Crystal, Symmetry, System, Method, Remark, Result
Y2ScGaN4, Pmm2, -, revTPSS, doubtful: it includes the strain energy of another functional's geometry, enthalpy of formation -1.3 eV atom⁻¹
Nb4V2Mo3, P-3m1, -, r²SCAN+rVV10, -, electronic DOS in a window of about ±0.2 eV centered on the Fermi energy 1.031 states/eV per atom
NbCu3Al, Cmcm, -, r²SCAN, -, bulk elastic modulus 164 GPa
BaSrMg2In6, C222, -3% biaxial strain in the (001) plane, PET-OMat-S (machine-learned potential), -, mean atomic volume 29 A^3/atom
TaW2Ti4Cr2, C2/m, -, MACE-MPA-0 (machine-learned potential), -, enthalpy of formation 0.0 eV atom⁻¹
Cu3AgAl3, P1, P1 order with 42% unlike pairs, r²SCAN, -, enthalpy of formation -0.1 eV atom⁻¹
fluorite-type SiO2, Fm-3m, -, SCAN, doubtful: it includes the strain energy of another functional's geometry, relative energy E_rel (reference: P1 structure) 1239 meV per atom
NiAu2CuSn2, Immm, -, r²SCAN, -, mean atomic volume 18 A^3/atom
NaLiHfF6, P312, -, GGA-PBEsol, -, enthalpy of formation -3.4 eV atom⁻¹
CrV2CN2, Fmmm, "+1% biaxial strain in the (001) plane, other dimensions held", GGA-PBEsol, -, magnetic moment 0.0 μB/atom
Cu2CaGeS2Te2, P1, -, HSE, -, calculated band-gap energy 1.6 eV
CsBrI6, C2/m, -, r²SCAN, -, calculated Eg (direct) 1.217 eV